Simulation summary

H2S adsorbed on fluorinated wurtzite ZnO(10-10), with 11.9 F per nm², coverage 0.75 per nm², intact
functional: RPA+rSE@PBEsol//r2SCAN+rVV10
remark: not checked against measurements; the surface is metastable, as it has a lower form; a bond of the surface opens
adsorption energy (negative if bound): -0.72 eV

polar orthorhombic (Pca21) Hf0.5Zr0.5O2 with Mg on 3.12% of the cation sites and compensating vacancies on 1.56% of the O sites, (111) film at +3% biaxial strain, one quasi-random Zr16Hf15MgO63 cell, uniform polarization reversal with the polar and spacer layers swapping roles
functional: DFT (r2SCAN)
remark: the same calculation in r2SCAN+rVV10 missed its lab check; another path to the same state is lower; real films switch at far lower fields
intrinsic coercive field from the path's steepest slope (forward): 7.9 MV/cm
intrinsic coercive field from the path's steepest slope (backward): 7.1 MV/cm

t-HfO2:Ba (P42/nmc) with 3.12% Ba on the cation sublattice and 1.56% charge-compensating V_O on the O sublattice, epitaxially strained to the (111) plane of the polar phase at -3% biaxial strain, in its own lowest-energy orientation, single Hf31BaO63 SQS
functional: DFT-PBEsol
remark: the same calculation in r2SCAN+rVV10 missed its lab check; the tetragonal cell is distorted, and is tetragonal only on average
mean static permittivity (at fixed strain): 26.9
static permittivity normal to the film (at fixed strain, with its fourfold axis at about 55° to the film's normal): 31.5
lowest principal static permittivity (at fixed strain): 20.9
middle principal static permittivity (at fixed strain): 27.9
highest principal static permittivity (at fixed strain): 32.0

amorphous Si3N4 with 4.3 NH2 and 4.3 NH per nm², etch step (*N)3SiF + HF(g) + NH3(g) → (*N)2SiF2 + *NH + NH3(g) (HF breaking the Si-N back bond, with NH3 as the proton's relay), at the Si that starts bonded to F at 1.61, N at 1.74, N at 1.74 and N at 1.75 Å, whose 1.74 Å bond breaks, 1.16 nm² cell
functional: r2SCAN+rVV10
remark: its edge-sharing tetrahedra may be unusually reactive; one patch of a glass that a learned potential made; one site of one small amorphous model; the surface is metastable, as it has a lower form
zero-point correction to the reaction energy (from the separated reactants to the separated products): 0.13 eV